Simulation summary

We ran HSE03 on Li5 Y3 [Amm2] (remark: doubtful: the cell and its end members may not have kept one structure) and found that its mixing energy relative to Li and Y in the P63/mmc structure is 169.4 meV atom⁻¹.
We ran GGA-PBEsol on LiY3 [P63/mmc] (remark: doubtful: the cell and its end members may not have kept one structure) and found that its mixing energy relative to Li and Y in the P63/mmc structure is 188.8 meV atom⁻¹.